Al₃ZnSc₄ (R3̄m), (112̄3) face; r²SCAN; E_surf: 1.58 J m⁻²
A15 Ti3Hg (Pm-3n), (110) surface; r²SCAN; E_surf: 2.03 J m⁻²